cubic Al4SbAs3 [#215], +1.5% biaxial strain in (001), no Poisson relaxation; MACE-MPA-0+D3(BJ) (machine-learned potential); total energy per atom referenced to zero strain: 5.534 meV atom⁻¹; mean in-plane normal stress in the tension-positive convention: 2.356 GPa
In2TeSe, two-dimensional crystal, in-plane εxx = εyy = +1.5%; DFT-PBEsol; total energy per atom referenced to zero strain: 2.987 meV atom⁻¹; mean normal membrane stress (tension positive): 0.861 N/m
tetragonal Ti2TaNi2Al11 [#99], +3% biaxial strain in (100), no Poisson relaxation; EAM (force field); total energy per atom referenced to zero strain: 12.19 meV atom⁻¹; mean in-plane normal stress in the tension-positive convention: 3.807 GPa
1T-SnSe2 [P-3m1], +1% biaxial strain in the (0001) plane; PBE+D3(BJ); total energy per atom referenced to zero strain: 1.618 meV atom⁻¹; mean in-plane normal stress in the tension-positive convention: 1.060 GPa
tetragonal HfZrGe2O8 [#82], uniaxial strain ε = +1% along [110]; DFT-PBE; total energy per atom referenced to zero strain: 0.802 meV atom⁻¹; σ_uniaxial (tensile > 0): 2.582 GPa
orthorhombic Na2Si2O5 [#37], (001) biaxial strain, ε = +1%; MACE-MPA-0 (machine-learned potential); total energy per atom referenced to zero strain: 1.292 meV atom⁻¹; mean in-plane normal stress in the tension-positive convention: 1.421 GPa
tetragonal InSe [#140], uniaxial strain ε = -3% along [001]; MACE-MPA-0 (machine-learned potential); total energy per atom referenced to zero strain: 4.889 meV atom⁻¹; σ_uniaxial (tensile > 0): -1.744 GPa
Lu2CdS4 [Fd-3m], +1.6% biaxial strain in the (001) plane, other dimensions held; DFT-r2SCAN; total energy per atom referenced to zero strain: 5.150 meV atom⁻¹; mean in-plane normal stress in the tension-positive convention: 2.346 GPa